RPBE + transition-state theory with r²SCAN vibrations gives interstitial Mo in MoSi2 (#139) (remark: the same calculation in r2SCAN missed its lab check on diffusion in compounds; its lowest form is Mo on Si's site plus Si interstitial; a lower path may exist) a log10 of the defect diffusivity in the basal plane in cm²/s at 300 °C of -11.8.
PBEsol + transition-state theory with r²SCAN vibrations predicts that the W-site vacancy on the Si-terminated (101) surface of C11b WSi2 (ideal cut, lowest-energy termination) (remark: the same calculation in r2SCAN missed its lab check on pure metals' adatoms; a lower path may exist; a lower form of the defect may exist; may depend on the cell's size; may not be converged with the cell's size; uses lower magnetic states in which it wasn't relaxed; this ideal face wouldn't be stable in equilibrium) has a lg D_defect (D in cm²/s, 300 °C, ⊥ [010]) of -35.1, a log10 of the surface mass-transport diffusivity δD (cm³/s) at 100 °C across [010], stoichiometric crystal of -78.0, a log10 of the surface mass-transport diffusivity δD (cm³/s) at 300 °C across [010], stoichiometric crystal of -53.1 and a log10 of the surface mass-transport diffusivity δD (cm³/s) at 400 °C across [010], stoichiometric crystal of -46.3.